Computed values

formula & case & functional & remark & result \\
\hline
(101)-oriented alpha-cristobalite SiO2 with 4.9 Q3 Si-OH surface sites per nm² & band of the O-H stretch of hydrogen-bonded OH bonded to Si (the higher in wavenumber of 2 such; one mode per cell) at the reacting site before the step Zr-O-H* + HfCl4 → Zr-O-HfCl3* + HCl (earlier: ZrCl4 binds at O-H and loses Cl as HCl, then H2O replaces the grafted group's Cl with OH, releasing HCl (three times)), 1.6 nm² supercell & rev-vdW-DF2 & - & d_avg of the bonds involved in the stretching mode 0.994 Å \\
clean Rh(111) & band of the symmetric Rh-C stretch of C bonded to O and three Rh (mixed with the motion of the slab's own bonds; one mode per cell) at the reacting site after the step Ni(CO)4 → Ni(CO)3* + CO*, 1.0 nm² supercell & rev-vdW-DF2 & the product may have lower forms & d_avg of the bonds involved in the stretching mode 2.076 Å \\
hydroxylated monoclinic HfO2(-111), with 2.3 terminal OH and 2.3 bridging OH per nm² & band of the C-H stretch of CH3 bonded to Al and Hf (the lower in wavenumber of 2 such; one mode per cell) at the reacting site after the step O-H* + AlMe3 → O-AlMe2* + CH4, 1.3 nm² cell & r²SCAN+rVV10 & the product may have lower forms & d_avg of the bonds involved in the stretching mode 1.105 Å; axial component of the bond's Cartesian interatomic force constant 27.6 eV/Å² \\
clean Al(111) & band of the Al-Si stretch of Si bonded to Al and three C (mixed with the motion of the slab's own bonds; one mode per cell) at the reacting site after the step SiMe3(NMe2) → SiMe3* + NMe2*, 1.1 nm² supercell & DFT-PBEsol & the product may have lower forms & d_avg of the bonds involved in the stretching mode 2.541 Å \\
a-InGaZnO4 with 6.9 surface OH sites per nm² & band of the O-H stretch of OH bonded to two Zn (one mode per cell) at the reacting site after the step O-H* + O-SiH2(NHtBu)* → (O)2SiH2* + tBuNH2 (earlier: SiH2(NHtBu)2 binds at O-H and loses NHtBu as tBuNH2), 1.2 nm² supercell & r²SCAN+rVV10 & one small patch, and a learned potential made the glass; the product may have lower forms & d_avg of the bonds involved in the stretching mode 0.964 Å; axial component of the bond's Cartesian interatomic force constant 49.0 eV/Å² \\
NH2/NH-terminated β-Si3N4(0001) (6.0 NH2 nm⁻², 6.0 NH nm⁻²) & band of the antisymmetric Ru-C stretch of C bonded to O and Ru (mixed with the skeletal bend at C bonded to three C and Ru; one mode per cell) at the reacting site after the step Ru(dmbd)(CO)3 → Ru(dmbd)(CO)2* + CO (dmbd = 2,3-dimethylbutadiene), 1.5 nm² supercell & rev-vdW-DF2 & the product may have lower forms & d_avg of the bonds involved in the stretching mode 1.878 Å \\
hydroxylated (0001) surface of α-Al2O3 at a bridging OH coverage of 15.3 nm⁻² & band of the O-H stretch of hydrogen-bonded OH bonded to three Al (one mode per cell) at the reacting site after the step O-SiMe3* + Al2Me6 → O-Al2Me5* + SiMe4 (earlier: SiMe3(NMe2) binds at O-H and loses NMe2 as HNMe2), 1.4 nm² supercell & DFT-PBEsol & the product may have lower forms & d_avg of the bonds involved in the stretching mode 1.017 Å \\
clean Ru(0001) & band of the Si-H stretch of SiH bonded to three Ru (one mode per cell) at the reacting site after the step SiH3* → SiH2* + H* (earlier: SiH4 dissociates at its bond to H), 1.0 nm² supercell & r²SCAN+rVV10 & other bonds also changed, which the equation doesn't show; the product may have lower forms & d_avg of the bonds involved in the stretching mode 1.491 Å; axial component of the bond's Cartesian interatomic force constant 16.4 eV/Å² \\
clean Ir(111) & band of the symmetric C-H stretch of CH3 bonded to Si (2 modes per cell) at the reacting site after the step SiMe3* → SiMe2* + Me* (earlier: SiMe3(NMe2) dissociates at its bond to NMe2), 1.0 nm² supercell & rev-vdW-DF2 & the product may have lower forms & d_avg of the bonds involved in the stretching mode 1.105 Å \\
clean Mo(110) & band of the C-H stretch of CH3 bonded to Mo and Si (the 2nd highest in wavenumber of 3 such; one mode per cell) at the reacting site after the step SiHMe3 → SiMe3* + H*, 1.1 nm² supercell & r²SCAN+rVV10 & the product may have lower forms & d_avg of the bonds involved in the stretching mode 1.125 Å; axial component of the bond's Cartesian interatomic force constant 21.5 eV/Å² \\
pristine Si(001)(2×1) & band of the Ge-B stretch of BH2 bonded to two Ge (the higher in wavenumber of 2 such; one mode per cell) at the reacting site after the step BH3(g) → BH2* + H* (at the two atoms of one dimer (bare Ge and bare Ge)), 2.4 nm² supercell & rev-vdW-DF2 & the product may have lower forms & d_avg of the bonds involved in the stretching mode 1.994 Å \\
bare GaAs(110) surface & band of the symmetric N-C stretch of CH3 bonded to N (one mode per cell) at the reacting site after the step SiMe3(NMe2) → SiMe3* + NMe2*, 1.4 nm² supercell & r²SCAN+rVV10 & the product may have lower forms & d_avg of the bonds involved in the stretching mode 1.445 Å; axial component of the bond's Cartesian interatomic force constant 21.0 eV/Å²; relative contribution of the named vibration to the band 76 % \\